Computed values

cubic indium monophosphide [F-43m, No. 216], point defect $\mathrm{As_{In}}$, spin-polarized, total moment 0 μB at charge state +2 and 1 μB at charge state +1; DD-r2SCAN + one-dimensional multiphonon theory with HSE06 coupling (remark: other routes probably dominate; such values missed their lab check badly, and real capture can be far faster); direct MPE hole capture cross section at 300 K (initial charge +1) 1.6e-19 cm²
4H-carborundum, $\mathrm{O_{C}}$-$\mathrm{N_{C}}$, hexagonal and quasi-cubic C sites, net spin 0 μB at charge +1 and 1 μB at charge 0, metastable configuration at charge +1; HSE06 + one-dimensional multiphonon theory (remark: one charge is never the lowest (negative U); from an extrapolated curve; other routes probably dominate; such values missed their lab check badly, and real capture can be far faster); electron capture cross section by direct multiphonon emission at 300 K for the defect in charge state +1 2.7e-15 cm²; electron capture cross section by direct multiphonon emission at 150 K for the defect in charge state +1 1.8e-16 cm²; electron capture cross section by direct multiphonon emission at 450 K for the defect in charge state +1 7.7e-15 cm²; C$_{n}$ (300 K, direct multiphonon capture, defect charge q = +1 before capture) 5.3e-08 cm³/s; thermal activation energy of σ$_{n}$ near 300 K, electron capture at q = +1 0.08 eV
diamond cubic elemental silicon, $\mathrm{Co_{i}}$-$\mathrm{Zn_{Si}}$, spin-polarized, total moment 1 μB at charge state 0 and 2 μB at charge state -1; HISS + one-dimensional multiphonon theory with HSE06 coupling (remark: the spin is unsure; from an extrapolated curve; other routes probably dominate; such values missed their lab check badly, and real capture can be far faster); direct MPE hole capture cross section at 300 K (initial charge -1) 7e-17 cm²
rutile titanium(IV) oxide [P4$_{2}$/mnm, No. 136], point defect $\mathrm{Mg_{Ti}}$, spin-polarized, total moment 1 μB at charge state -1 and 0 μB at charge state -2; HSE06 + one-dimensional multiphonon theory (remark: one charge is never the lowest (negative U); depends on the cell's size; the host also self-traps holes; from an extrapolated curve; other routes probably dominate; such values missed their lab check badly, and real capture can be far faster); direct MPE hole capture cross section at 300 K (initial charge -2) 9e-17 cm²; direct MPE hole capture cross section at 150 K (initial charge -2) 1.4e-18 cm²; direct MPE hole capture cross section at 450 K (initial charge -2) 5.3e-16 cm²; C$_{p}$ (300 K, direct multiphonon capture, defect charge q = -2 before capture) 6.5e-10 cm³/s; thermal activation energy of σ$_{p}$ near 300 K, hole capture by the defect in charge state -2 0.13 eV
wurtzite GaN [P63mc], Fe on Ga's site next to interstitial F, net spin 4 μB at charge 0 and 5 μB at charge -1; r2SCAN + one-dimensional multiphonon theory with HSE06 coupling (remark: the same atoms are lower as another defect; from an extrapolated curve; near or past the s-wave limit, so it only shows fast capture; such values missed their lab check badly, and real capture can be far faster); direct MPE hole capture cross section at 300 K (initial charge -1) 5.3e-14 cm²
HfZrO4 [Pc], Si on Hf's site next to a vacancy of O, on the O site with 2 Hf + 2 Zr neighbours at a mean 2.19 Å, net spin 1 μB at charge +1 and 0 μB at charge 0, in a metastable form at charge 0; r2SCAN + one-dimensional multiphonon theory with HSE06 coupling (remark: one charge is never the lowest (negative U); other routes probably dominate; such values missed their lab check badly, and real capture can be far faster); electron capture cross section by direct multiphonon emission at 300 K for the defect in charge state +1 1.5e-14 cm²
beta-gallia, $\mathrm{v_{O}}$-$\mathrm{C_{O}}$, O sites with 3 Ga ligands, mean bond length 1.91 Å, and 4 Ga ligands, mean bond length 2.01 Å, net spin moment 0 μB when the charge is 0 and 1 μB when it is -1; DD-r2SCAN + one-dimensional multiphonon theory with HSE06 coupling (remark: one charge is never the lowest (negative U); one vibration describes it poorly; from an extrapolated curve; such values missed their lab check badly, and real capture can be far faster); electron capture cross section by direct multiphonon emission at 300 K for the defect in charge state 0 4.7e-19 cm²
wurtzite zinc monoxide [P6$_{3}$mc, No. 186], point defect $\mathrm{As_{O}}$, spin-polarized, total moment 2 μB at charge state +1 and 1 μB at charge state 0; DD-r2SCAN + one-dimensional multiphonon theory with HSE06 coupling (remark: the carrier changes its orbital on the way; from an extrapolated curve; depends on where the coupling is taken; such values missed their lab check badly, and real capture can be far faster); direct MPE hole capture cross section at 300 K (initial charge 0) 1.3e-19 cm²
baddeleyite-type hafnium dioxide, $\mathrm{v_{O}}$-$\mathrm{Sc_{Hf}}$, O site with 4 Hf ligands, mean bond length 2.20 Å, net spin moment 0 μB when the charge is -1 and 1 μB when it is -2; HSE06 + one-dimensional multiphonon theory (remark: the pair isn't bound at some charges; such values missed their lab check badly, and real capture can be far faster); electron capture cross section by direct multiphonon emission at 300 K for the defect in charge state -1 1.6e-18 cm²; electron capture cross section by direct multiphonon emission at 150 K for the defect in charge state -1 8e-20 cm²; electron capture cross section by direct multiphonon emission at 450 K for the defect in charge state -1 6.9e-18 cm²; C$_{n}$ (300 K, direct multiphonon capture, defect charge q = -1 before capture) 1.5e-11 cm³/s; thermal activation energy of σ$_{n}$ near 300 K, electron capture at q = -1 0.10 eV
indium gallium zinc oxide [P2/m, No. 10], $\mathrm{Sn_{In}}$-$\mathrm{N_{O}}$, ordered-cation model, In site coordinated by 6 O at 2.19 Å on average and O site by 3 In and 1 Zn at 2.12 Å on average, total magnetization 2 μB (q = +2) and 1 μB (q = +1), q = +1 in a metastable geometry; HISS + one-dimensional multiphonon theory with HSE06 coupling (remark: one charge is never the lowest (negative U); the pair isn't bound at some charges; such values missed their lab check badly, and real capture can be far faster); direct MPE hole capture cross section at 300 K (initial charge +1) 3.1e-18 cm²
α-quartz silicon(IV) oxide, $\mathrm{Zr_{Si}}$-$\mathrm{S_{O}}$, spin-polarized, total moment 0 μB at charge state 0 and 1 μB at charge state -1; DD-r2SCAN + one-dimensional multiphonon theory with HSE06 coupling (remark: depends on where the coupling is taken; such values missed their lab check badly, and real capture can be far faster); electron capture cross section by direct multiphonon emission at 300 K for the defect in charge state 0 1.9e-15 cm²
alpha-Al2O3 [R-3c], interstitial Ta, net spin 1 μB at charge 0 and 2 μB at charge -1, in a metastable form at charge 0; DD-r2SCAN + one-dimensional multiphonon theory with HSE06 coupling (remark: one charge is never the lowest (negative U); the spin is unsure; one vibration describes it poorly; the carrier changes its orbital on the way; from an extrapolated curve; such values missed their lab check badly, and real capture can be far faster); electron capture cross section by direct multiphonon emission at 300 K for the defect in charge state 0 1.8e-16 cm²